DFT results

[PBE+D3(BJ)] monoclinic Ga2AlInP4 (Cm), (010) facet, film thickness 4.0 Å: ionization potential = 5.8 eV
[PBE] orthorhombic Al2GaAsSb2 (Imm2), (010) facet, film thickness 12.7 Å: ionization potential = 4.8 eV
[PBE] GeS, point defect V_S^0 in a sheet, 32-atom supercell (remark: doubtful): ionization potential = 4.8 eV
[PBE+D3(BJ)] In8Se5S3 (Cm), sheet, 2 layers (remark: doubtful): ionization potential = 5.7 eV
[PBE] cubic AlN (F-43m), (110) facet, film thickness 4.6 Å: ionization potential = 5.1 eV; vs expt.: AlN (P63mc): ionisation energy = 9.5 eV (air-exposed epitaxial film, unchanged after sputter and anneal, synchrotron ARUPS)
[PBE] wurtzite HgS, (11-20) facet, film thickness 6.2 Å (remark: doubtful: the cells may differ in a second way, such as a distortion that only some of them made, so their differences needn't come from the stated change): ionization potential = 5.7 eV; vs expt.: HgS (phase not stated): ionisation energy = 5.9 eV (photoelectric threshold)
[PBE+D3(BJ)] trigonal HfSSe (P3m1), 2D sheet, N = 3 layers: ionization potential = 5.7 eV
[PBE+D3(BJ)] trigonal AlGa2BAs4 (P3m1), (11-20) facet, film thickness 7.7 Å: ionization potential = 5.1 eV
[PBE] SnO2, (100) film, about 7 Å thick, with S for the outermost O: ionization potential = 6.1 eV
[PBEsol] hexagonal ZnCdMgTe3 (P63mc), (10-10) facet, film thickness 3.9 Å: ionization potential = 5.4 eV
[PBEsol] orthorhombic ZnHgMgTe3 (Imm2), (100) facet, film thickness 4.5 Å: ionization potential = 5.3 eV
[LAK] orthorhombic BN (Fmm2), 2D sheet, N = 5 layers: ionization potential = 5.9 eV